DFT results

TaNb₂Ge₆ (C222) | r²SCAN | calculated band gap 0.0 eV
K₃NdAs₂S₈ (C2/c) | HSE (remark: 4f levels left out) | calculated least direct gap 2.91 eV
C18H24CuN2O12 (P-1) | r²SCAN+rVV10 | elastic constant (C11) 52.2 GPa | elastic constant (C12) 29.5 GPa | elastic constant (C13) 19.5 GPa | elastic constant (C22) 29.0 GPa | elastic constant (C23) 15.4 GPa | elastic constant (C33) 36.3 GPa
Mg₂Pd₃In₃ (P6₃/mcm) | r²SCAN | reflectance (450 nm) 65 % | reflectance (550 nm) 69 % | reflectance (633 nm) 73 % | reflectance (650 nm) 73 %
Y₂AlSi (Pmc2₁) | r²SCAN | mean Bader charge (Y) 1.50 e | mean Bader charge (Al) -0.50 e | mean Bader charge (Si) -2.49 e
GdPtSn (P6̄2m) | r²SCAN | states at the Fermi level 0.29 per eV per atom
Ti₆BN₃ (P2₁/m) | r²SCAN | plasma frequency 2.15 eV | rms Fermi velocity 2.01 ×10⁵ m/s | resistivity times mean free path 23.7 ×10⁻¹⁶ Ω m² | lowest plasma frequency 1.37 eV | highest plasma frequency 3.03 eV | resistivity times mean free path along best axis 13.1 ×10⁻¹⁶ Ω m²
CsTlCdCl₆ (P312) | HSE | calculated least direct gap 3.76 eV | calculated band gap with spin-orbit coupling 3.72 eV | calculated least direct gap with spin-orbit coupling 3.74 eV
RbNaAgBi (P2₁/m) | r²SCAN shifted to the HSE06 gap + spin-orbit coupling | refractive index at long wavelengths 3.18 | electronic permittivity 10.1 | refractive index at 589 nm 3.93 | birefringence at long wavelengths 0.737 | birefringence at 589 nm 1.643 | onset of direct absorption at 1 per μm 0.99 eV
Mn₆CoIr (Amm2) | r²SCAN | states at Fermi level with spin-orbit coupling 0.45 per eV per atom | cohesive energy with spin-orbit coupling 4.02 eV/atom
ordered HgSe₀.₅S₀.₅ (I4̄2d) | r²SCAN+rVV10 | mean Bader charge (Hg) 0.51 e | mean Bader charge (Se) -0.44 e | mean Bader charge (S) -0.58 e
BaYSe₂F (P4/mmm) | r²SCAN+rVV10 | calculated band gap 1.9 eV
Ti2CrPd (P4/mmm) | r²SCAN | states at the Fermi level per eV per atom of its element (Ti 3d) 0.62 | states at the Fermi level per eV per atom of its element (Cr 3d) 0.62 | states at the Fermi level per eV per atom of its element (Pd 4d) 0.21
TlPdPaS₃ (Cmcm) | r²SCAN+rVV10 | mean Bader basin volume (Tl) 28.0 Å³ | mean Bader basin volume (Pd) 18.2 Å³ | mean Bader basin volume (Pa) 18.5 Å³ | mean Bader basin volume (S) 24.5 Å³
MoIr₅Al₄ (P4/mmm) | r²SCAN | volume 14 Å³/atom
Sr₃Au₄Sb₂ (C2/m) | r²SCAN+rVV10 | colour CIELAB (L*) 77 | colour CIELAB (a*) -3 | colour CIELAB (b*) 0.00 | colour CIELAB (C*) 3
Rb₃ScSb₂ (Ibam) | r²SCAN+rVV10 | electron mass (along a) 0.63 m_e | electron mass (along b) 0.98 m_e | electron mass (along c) 1.1 m_e
palladous sulfate (P4₂/m) | r²SCAN | quadrupole coupling size (O) 8.58 MHz | highest NQR line (O) 2.44 MHz
Ra2PtCmO6 (Fm-3m) | r²SCAN | colour CIELAB (L*) 46 | colour CIELAB (a*) -3 | colour CIELAB (b*) -13 | colour CIELAB (C*) 14
Li₄Al₃Ge₃O₁₂I (P4̄3n) | r²SCAN | mean Bader basin volume (Li) 3.5 Å³ | mean Bader basin volume (Al) 3.5 Å³ | mean Bader basin volume (Ge) 7.9 Å³ | mean Bader basin volume (O) 18.5 Å³ | mean Bader basin volume (I) 61.4 Å³
KAlSe₂ (C2/c) | r²SCAN+rVV10 | distance to the next valence band 0.25 eV
Hg₄SiS₆ (Cc) | r²SCAN | elastic constant (C46) -1.3 GPa
antiperovskite Mn3SnN (Pm-3m) | r²SCAN | absorption of a small sphere in water (400 to 700 nm) 17 μm²/μm³ | absorption of a small sphere in water (700 to 1350 nm) 5.4 μm²/μm³
TlAgSr₂Br₆ (R3) | r²SCAN+rVV10 | energy above hull 81 meV/atom | cohesive energy 3.49 eV/atom | density 4.60 g/cm³ | formation energy with spin-orbit coupling -1.644 eV/atom